WC gives B replacing Si (B_{Si}) (site 1 of 4) in O2Si in P1 (substituted fraction x = 1/8) (remark: doubtful: it includes the strain energy of another functional's geometry) an energy of substitution of 3.19 eV. DFT (PBEsol) predicts that La replacing Ba (La_{Ba}) in Ba2O9SrZr3 in P4/mmm (substituted fraction x = 1/4) (remark: doubtful) has an energy of substitution of 1.02 eV.